Computed values

| Formula | System | Method | Remark | Transition level above valence band of monoclinic HfO2 (+2/0) [eV] | Transition level above valence band of monoclinic HfO2 (0/-2) [eV] |
|---|---|---|---|---|---|
| O vacancy near the interface of monoclinic HfO₂(001) on amorphous SiO₂ | at a depth of 1.5 Å in monoclinic HfO₂ from interface 1 | HSE06 | one site in one model; the defect moves or rebonds away from this site; its rebonding leaves an atom further out short of a bond; this method missed its lab check | 4.01 | 5.44 |